Crystal	Space group	Functional	Average distance from the Te site to its 4 nearest neighbors [Å]
Mg₂AgGaTe₃Se	Cm, no. 8	r2SCAN	2.751
Ag₂CdGeTe₃Se	Cm, no. 8	r2SCAN	2.757
Cu₂GeTe₃ (copper germanium telluride)	Cm, no. 8	PBEsol	2.586
MgCdZn4Te6	Cm	HSE06	2.717